Simulation summary

gaseous AlH2(dmap) (10 Pa in 100 Pa of N2, dmap: 1-dimethylamino-2-propoxide) was studied in unimolecular rate theory on ωB97M(2)//PBE0-D3(BJ) (remark: the same calculation in ωB97M-V missed its lab check on main-group rates), where its log10 k_uni (k_uni in s⁻¹, summed over all one-step decomposition channels) at 100 °C equals -20.3, its log10 k_uni (k_uni in s⁻¹, summed over all one-step decomposition channels) at 200 °C equals -13.2, its log10 k_uni (k_uni in s⁻¹, summed over all one-step decomposition channels) at 300 °C equals -8.5, its log10 k_uni (k_uni in s⁻¹, summed over all one-step decomposition channels) at 400 °C equals -5.1 and its decomposition temperature at a total one-step unimolecular rate of 0.01 s⁻¹ equals 520 °C.